DFT results

Task: estimate the hybrid DFT (HSE06) result for BaAg2Te2 [Pnma] (remark: doubtful: it includes the strain energy of another functional's geometry).
Answer: formation energy -0.9 eV/atom

Q: What does hybrid DFT (HSE06) give for hexagonal Cr2N (remark: doubtful: it includes the strain energy of another functional's geometry)?
A: The formation energy is 0.4 eV/atom.
Experiment gives it a formation enthalpy of -25.2 kcal/mol (298 K).